## MgGa3 (space group Pm-3m), (111) surface, 11.9 Å film
LDA results
remark: doubtful: it includes the strain energy of another functional's geometry
surface energy: 0.65 J/m^2